At the r2SCAN+rVV10 level, tetragonal ordered Mg<sub>0.5</sub>Cd<sub>0.5</sub>Te (P-4m2) shows an isochoric specific heat capacity (298 K) of 0.244 kJ/(kg K).
According to DFT (r2SCAN), orthorhombic NaH<sub>2</sub>PO<sub>4</sub>·2H<sub>2</sub>O (P2<sub>1</sub>2<sub>1</sub>2<sub>1</sub>) has an isochoric specific heat capacity (298 K) of 1.15 kJ/(kg K).
According to r2SCAN+U, monoclinic CuFeV<sub>2</sub>O<sub>7</sub> (C2) has an isochoric specific heat capacity (298 K) of 0.621 kJ/(kg K).
According to r2SCAN+rVV10, luzonite-type In<sub>0.25</sub>Ga<sub>0.75</sub>As has an isochoric specific heat capacity (298 K) of 0.299 kJ/(kg K).
According to r2SCAN+U, tetragonal LaMnO<sub>4</sub> (I4<sub>1</sub>/amd) has an isochoric specific heat capacity (298 K) of 0.446 kJ/(kg K).
According to DFT (r2SCAN), PrInO<sub>3</sub> perovskite has an isochoric specific heat capacity (298 K) of 0.339 kJ/(kg K).
According to DFT (r2SCAN), Ca3BCNCl2 (Pnma) has an isochoric specific heat capacity (298 K) of 0.707 kJ/(kg K).
According to r2SCAN+rVV10, monoclinic BaAgAuSiTe<sub>4</sub> (C2) has an isochoric specific heat capacity (298 K) of 0.195 kJ/(kg K).